Hg2In4O2SeS4Cl2 in P1; r²SCAN+rVV10; density: 5.42 g/cm³; E_hull (compound itself excluded from the hull): 53 meV/atom; crystal binding energy relative to isolated atoms: 3.33 eV/atom
TmGa2Te3 in Immm; DFT (r2SCAN); density: 6.65 g/cm³; E_hull (compound itself excluded from the hull): 186 meV/atom; D(EF): 0.29 per eV per atom